Simulation summary

MACE-MPA-0 (machine-learned potential) gives GaNi2BiO6 (R3) ((11-20)-plane biaxial strain: -3.6%, cell clamped out of plane) an energy relative to the unstrained cell of 39.06 meV/atom and a mean in-plane stress, positive in tension of -16.79 GPa.